{"compound": "4H-SiC", "system": "pair made of a S substitutional on C and a vacancy on the C sublattice, 4H, q = +2, sites: C (4 Si at 1.89 Å) and C (4 Si at 1.88–1.90 Å)", "method": "r2SCAN meta-GGA", "remark": "such values missed their lab check", "initial-state C 1s binding-energy shift from the perfect crystal (mean over 2 atoms 2.7 Å from the defect's centre) [eV]": 0.84, "initial-state C 1s binding-energy shift from the perfect crystal (mean over 2 atoms 2.8 Å from the defect's centre) [eV]": 0.98, "initial-state C 1s binding-energy shift from the perfect crystal (mean over 2 atoms 3.3 Å from the defect's centre) [eV]": 1.10, "initial-state C 1s binding-energy shift from the perfect crystal (one atom 4.0 Å from the defect's centre) [eV]": 0.73, "initial-state C 1s binding-energy shift from the perfect crystal (one atom 4.4 Å from the defect's centre) [eV]": 0.98}